Computed values

At the vdW-DF-cx level, PTaO4 in No. 8 shows an electron effective mass of 0.68 electron masses.

At the QSGW level, ordered Mg0.5Hg0.5S in No. 166 (at 6 GPa) shows a calculated smallest direct gap of 3.510 eV.